Simulation summary

r2SCAN meta-GGA predicts that calcium replacing strontium (Ca_{Sr}) in SrPdSb (space group I41md, #109) (1-in-10 replacement) has a lattice parameter a of 4.518 angstrom, a lattice parameter c of 15.82 angstrom, an average distance from the dopant site to its 12 nearest neighbors of 3.427 angstrom and a relative change in volume per atom of -0.812 %.
r2SCAN meta-GGA gives selenium replacing arsenic (Se_{As}) in InGa3P3As (space group R3m, #160) (1-in-4 replacement) a theoretical widest band gap in the vicinity of the Fermi level of 1.055 eV and a theoretical gap between the highest occupied and lowest unoccupied levels of 0.000 eV.
r2SCAN meta-GGA predicts that Ge substituting for Ga (8-fold site) in SrLaGa2 (space group P-1) (1 in 16) has a lattice parameter a of 4.336 angstrom, a cell parameter along the b axis of 6.348 angstrom, a lattice parameter c of 9.115 angstrom, an average distance from the dopant site to its 2 nearest neighbors of 2.657 angstrom and a relative change in volume per atom of -0.229 %.
DFT-LDA predicts that fluorine replacing oxygen (F_{O}) in Sr3MgO (space group Pm-3m, #221) (1-in-8 replacement) has a DOS within ~0.4 eV of EF of 0.688 states/eV per atom.
HSE06+D3 gives Sb4As2TeS3 (space group Cm, #8) a mean separation ⟨d⟩ between arsenic and its 3 closest neighbors of 2.609 angstrom.
r2SCAN+rVV10 predicts that a neutral tellurium monovacancy (V_{Te}) (site 2 of 2) in Co2Te2ClBr (space group Pmm2, #25) (cell size N_atoms = 24) has a degree of spin polarisation around EF of -22.62 %, a net magnetic moment of the simulation cell (spin only) of 6.699 μB and a maximum spin magnetic moment on a single atom of 2.047 μB.
DFT (PBEsol) predicts that ZrAuIn (110) (space group F-43m, #216) (20.4-Å-thick slab) has an E_vac − EF of 4.12 eV.
r2SCAN+SOC predicts that YAu8Al4 (space group P-1) has a DOS within ~0.4 eV of EF of 0.321 states/eV per atom.
r2SCAN meta-GGA predicts that calcium replacing rubidium (Ca_{Rb}) in RbICl (space group P-1, #2) (1-in-10 replacement) (remark: doubtful: it includes the strain energy of another functional's geometry) has an energy of substitution of -1.60 eV.
DFT (PBEsol) gives a neutral copper monovacancy (V_{Cu}) (next to 10 Cu) in YCu11Zn (space group P-1, #2) (26-atom supercell, elemental reference states) a defect formation energy of 1.19 eV.
DFT (PBEsol) predicts that manganese replacing magnesium (Mn_{Mg}) in MgMoN2 (space group P63/mmc, #194) (25% Mn doping) has a theoretical gap between the highest occupied and lowest unoccupied levels of 0.000 eV.
DFT (PBEsol) gives Nb3Ru (100) (space group Immm, #71) (9.6-Å-thick slab) a DOS within ~0.2 eV of EF of 0.977 states/eV per atom.
MACE-MPA-0 (machine-learned potential) predicts that PtSi2 (space group Fm-3m, #225) has a GH of 27.19 GPa, a polycrystalline Young's modulus (Hill) of 76.75 GPa, an elastic tensor component C11 of 195.1 GPa, an elastic tensor component C12 of 118.9 GPa, an elastic tensor component C44 of 21.64 GPa and a Poisson's ratio (Hill) of 0.411.
r2SCAN meta-GGA predicts that a (100)-oriented film of Pt5Ag6 (around 9 Å thick, {211} surface in the parent cubic setting, substitutional Pd on the outermost Pt sites) has a DOS within ~0.2 eV of EF of 0.484 states/eV per atom.
PET-MAD-S 1.6 (machine-learned potential) gives a neutral tantalum monovacancy (V_{Ta}) in Zr3Ta2Ge3 (space group P63/mcm, #193) (32-atom supercell, elemental reference states) a defect formation energy of 1.96 eV.
DFT-LDA predicts that NbRuNiAl (space group F-43m, #216) has a DOS within ~0.2 eV of EF of 0.998 states/eV per atom and a mean Fermi velocity ⟨vF⟩ of 2.847 10⁵ m/s.